First-principles data

crystal	symmetry	case	method	remark	maximum saddle-point energy along the path, referenced to the guest atom on a substitutional site [eV]
Hf	P6$_{3}$/mmc, #194	diffusion of interstitial copper	optB86b-vdW on r2SCAN geometries	the same calculation in r2SCAN missed its lab check; a lower path may be missing	2.11